According to r²SCAN, Co₂CrIn [#139] has a net magnetic moment of 0.9 μB/atom. As measured, Co2CrIn (Fm-3m) has a saturation moment per atom of 0.295 μB (at 4.2 or 5 K).